Computed values

## Fe5Pd (P2/m)
MACE-MPA-0 (machine-learned potential) results
B0: 177 GPa

## Y4CoAg (C2/c), (100) surface, 8.1 Å film
BEEF-vdW results
remark: doubtful: it includes the strain energy of another functional's geometry
E_surf: 1.05 J/m2

## Ga3BN4 (P-43m)
MACE-MPA-0+D3(BJ) (machine-learned potential) results
cell volume per atom: 9.7 A^3/atom

## Ti5HfN6 (P4/mmm, tetragonal), neutral Hf_Ti (site 2 of 3), 48 atoms per supercell, pure elements as reference
HSE06 results
remark: doubtful: it includes the strain energy of another functional's geometry
formation energy: 0.26 eV

## CoCr8 (I4/mmm, tetragonal)
MEAM (force field) results
cell volume per atom: 11.7 A^3/atom

## PtMoHf2 (P4/mmm, tetragonal), W_Hf, substituted fraction x = 1/16
r²SCAN results
unit cell dimension a: 3.330 Å
cell length c: 6.451 Å
average distance from the impurity site to the 14 nearest atoms: 3.015 Å
change in average atomic volume: -0.759 %

## Ag2S3(100) surface (Fdd2, orthorhombic), 6.0 Å thick
HISS results
calculated lowest direct band-gap energy E_dir: 2.370 eV

## GaAl2In5Ba2 (P-4m2, tetragonal)
r²SCAN results
mass density: 5.895 g cm⁻³
average nearest-neighbor distance ⟨dNN⟩: 2.981 Å
unit cell dimension a: 4.842 Å
cell length c: 11.69 Å
average bond length from Al to its 4 closest atoms: 2.776 Å
average bond length from Ga to its 4 closest atoms: 2.790 Å

## Y2Cu4GaAl3 (P-4m2), Si substituting for Ga, 1 in 4
GGA-PBEsol results
energy of substitution: -0.29 eV

## IrNiSi4 (R-3m)
SevenNet-l3i5 (machine-learned potential) results
c44: 14.37 GPa
Poisson's ratio (Voigt–Reuss–Hill average): 0.449
longitudinal wave velocity of the polycrystalline aggregate: 4.821 km/s
polycrystalline shear wave velocity: 1.461 km/s
Debye characteristic temperature from elastic data: 202.8 K

## Ba3GeO (Pnma), (100) surface, 11.3 Å film
sX-LDA results
ionization potential: 2.08 eV

## Cu3Ag5(100) surface (I4mm, tetragonal), 3.9 Å thick
MACE-MPA-0 (machine-learned potential) results
E_surf: 0.89 J/m2

## Ga2Pt2Ca(100) surface (I4/mmm, tetragonal), 6.1 Å thick
HSE06 results
calculated energy gap: 0.00 eV

## Ir2Sr2O7 (Fd-3m, cubic), neutral V_Sr, 44-atom supercell
GGA-PBEsol results
remark: doubtful
net magnetic moment of the simulation cell (spin only): 1.549 μB

## LiNbCoAl (F-43m), Ta substituting for Nb, 1 in 16
DD-RSH-CAM results
calculated widest band gap in the vicinity of the Fermi level: 0.550 eV
calculated E_LUMO − E_HOMO: 0.550 eV

## Ag2S2O7 (P-1, triclinic), Cu_Ag (5-fold site), substituted fraction x = 1/8
RS-DDH+SOC results
calculated widest band gap in the vicinity of the Fermi level: 4.922 eV
calculated E_LUMO − E_HOMO: 4.922 eV